Simulation summary

formula, system, method, ZPE(TS) − ZPE(adsorbed reactants) [eV], zero-point vibrational energy (ZPVE) correction to the transition state energy with respect to the isolated reactants [eV], zero-point vibrational energy (ZPVE) correction to the adsorption energy prior to reaction [eV]
clean α-quartz SiO₂(0001) terminated with Si–O–Si bridges, "reaction GaMe3 → GaMe2* + Me* (dissociative adsorption), slab area 1.44 nm² per cell", r2SCAN+rVV10, 0.05, 0.11, 0.06